Hf8In4N5 [R-3m], (0001) surface
functional: r2SCAN meta-GGA
surface energy γ: 0.76 J m⁻²

ZrIr [Pnma], (210) surface
functional: DFT (PBEsol)
surface energy γ: 1.86 J m⁻²

(111)-oriented Y<sub>4</sub>Mg<sub>3</sub>Si<sub>2</sub> surface [Amm2, No. 38]
functional: r2SCAN meta-GGA
surface energy γ: 0.92 J m⁻²

(10-1)-oriented Mo<sub>9</sub>Zn<sub>7</sub>Al<sub>20</sub> surface [C2/m, No. 12]
functional: r2SCAN meta-GGA
surface energy γ: 1.78 J m⁻²

(100)-oriented o-Ni<sub>4</sub>B<sub>3</sub> surface, NM calculation
functional: r2SCAN meta-GGA
surface energy γ: 2.53 J m⁻²

(10-14)-oriented HfZn surface [R-3m, No. 166]
functional: r2SCAN meta-GGA
surface energy γ: 1.89 J m⁻²

Ba2ThTaO6 [No. 87], (1 0 1) face
functional: r2SCAN meta-GGA
remark: perhaps lowered by a distortion
surface energy γ: 0.80 J m⁻²

(100)-oriented K<sub>2</sub>BiPaO<sub>6</sub> surface [Fm-3m, No. 225]
functional: r2SCAN meta-GGA
remark: may be polar
surface energy γ: 1.03 J m⁻²